Simulation summary

* N2 adsorbate on the (101) surface of α-cristobalite SiO2 bearing 2.4 Me3SiO– and 2.4 OH groups per nm², coverage 0.61 per nm², intact: rev-vdW-DF2//r2SCAN+rVV10 (remark: not checked against measurements; one of several forms of this termination) electronic adsorption energy ΔE_ads, exothermic negative -0.19 eV
* SF6 adsorbed on amorphous HfO2 with 6.7 OH per nm², coverage 0.84 per nm², intact: r2SCAN+rVV10 (remark: not checked against measurements; one small patch, and a learned potential made the glass) electronic adsorption energy ΔE_ads, exothermic negative -0.48 eV
* SiMe3(OH) adsorbed on Si(111), with one H on each top Si atom, coverage 0.87 per nm², intact: ωB97M-V//r2SCAN+rVV10 (remark: not checked against measurements) electronic adsorption energy ΔE_ads, exothermic negative -0.32 eV
* 1,3-c-C6H8 adsorbate on Ru(0001), chd: 1,3-cyclohexadiene: RPBE//rev-vdW-DF2 (remark: the same calculation in rev-vdW-DF2 missed its lab check) adsorbate binding energy (negative = attractive) -0.72 eV, ΔE_form (ref. CH4(g) and H2(g)) 6.54 eV
* CH3 on the (110) surface of molybdenum precovered with 6.2 bromine atoms per nm², 1.12 nm² cell: rev-vdW-DF2 (remark: this method missed its lab check on clean surfaces) adsorbate binding energy (negative = attractive) -2.29 eV, change in E_ads with respect to the pristine surface (positive = less strongly bound) 0.39 eV
* SiHMe3 adsorbed on amorphous Al2O3 with 7.2 OH per nm², coverage 0.90 per nm², intact: ωB97M-V//r2SCAN+rVV10 (remark: not checked against measurements; one small patch, and a learned potential made the glass; the surface is metastable, as it has a lower form) electronic adsorption energy ΔE_ads, exothermic negative -0.65 eV
* atomic F adsorbed on clean Pd(111), coverage 0.95 per nm²: r2SCAN+rVV10 (remark: this method missed its lab check) electronic adsorption energy ΔE_ads, exothermic negative -3.33 eV, adsorption energy per half F2 molecule consumed, free F2 as reference -2.47 eV
* TiCl4 adsorbed on fluorinated wurtzite ZnO(0001), with 5.6 bridging F per nm², coverage 0.92 per nm², intact: RPBE-D3//r2SCAN+rVV10 (remark: not checked against measurements; partly dissociated, with a bond stretched by over 18%; the slab has an unscreened polarization field; a bond of the surface opens) electronic adsorption energy ΔE_ads, exothermic negative -1.65 eV